First-principles data

Task: estimate the LAK + Landauer transport result for H at the Σ9 (221)[1-10] symmetric tilt grain boundary in fcc Cu (interstitial, 5.21 solute atoms per nm²) (remark: the same calculation in r2SCAN missed its lab check on pure metals' clean boundaries).
Answer: additional specific resistance due to the solute 0.149 fΩ m², specific resistance 0.402 fΩ m², mean electron reflectivity 31.4 % and Landauer G/A 0.7804 ×10¹⁵ S/m²

Task: estimate the LDA + Landauer transport result for manganese incorporated on the aluminum sublattice at the Σ5 (310) symmetric tilt grain boundary about [001] in CsCl-type NiAl (solute coverage of 3.86 nm⁻²) (remark: the same calculation in r2SCAN missed its lab check on pure metals' clean boundaries; what a magnetic solute adds depends strongly on the functional; may not be converged).
Answer: additional specific resistance due to the solute 0.124 fΩ m², specific resistance 0.673 fΩ m², mean electron reflectivity 40.4 % and Landauer G/A 0.6007 ×10¹⁵ S/m²

Q: What does r2SCAN + Landauer transport give for the asymmetric Σ75 CSL boundary (3 4̄ 0)/(2 1̄1 10) (52.2°) with N solute atoms in BCC Mo (lowest-energy solute arrangement identified, 2.69 per nm²) (remark: this method missed its lab check on pure metals' clean boundaries)?
A: The additional specific resistance due to the solute is 0.11 fΩ m², the specific resistance is 1.05 fΩ m², the 1 − T̄ for electrons incident from the (3 4̄ 0) grain (T̄ = mean transmission probability) is 55.7 %, the 1 − T̄ for electrons incident from the (2 1̄1 10) grain (T̄ = mean transmission probability) is 55.0 % and the Landauer G/A is 0.5254 ×10¹⁵ S/m².

Q: What does r2SCAN + Landauer transport give for interstitial C at the asymmetric 64° grain boundary (8 -9 1 12)/(3 2 -5 -18) in hcp Ru (site ranked 78 of 106 from the most stable by a learned potential, 0.8 solute atoms per nm²) (remark: this method missed its lab check on pure metals' clean boundaries; it moved off that site as it relaxed)?
A: The additional specific resistance due to the solute is 0.056 fΩ m², the specific resistance is 0.748 fΩ m², the 1 − T̄ for electrons incident from the (8 9̄ 1 12) grain (T̄ = mean transmission probability) is 55.5 %, the 1 − T̄ for electrons incident from the (3 2 5̄ 1̄8) grain (T̄ = mean transmission probability) is 57.3 % and the Landauer G/A is 0.7533 ×10¹⁵ S/m².

Task: estimate the LAK + Landauer transport result for O in fcc Rh (at the Σ7 (321)[1̄11] STGB) (interstitially segregated, 3.7 solute atoms per square nanometre) (remark: the same calculation in r2SCAN missed its lab check on pure metals' clean boundaries; the solute changed the boundary's structure; may not be converged).
Answer: additional specific resistance due to the solute -0.047 fΩ m², specific resistance 0.448 fΩ m², mean electron reflectivity 51.0 % and Landauer G/A 1.139 ×10¹⁵ S/m²